Computed values

Calculations on the B interstitial in Cd₃Pt₅ (P4/mmm) with BEEF-vdW yield a single-atom boron binding energy in the host of 1.67 eV, a partial atomic volume of a single added B atom of 8.7 Å^3 and a B-induced change in net cell magnetic moment (one atom added) of 0.00 μ_B.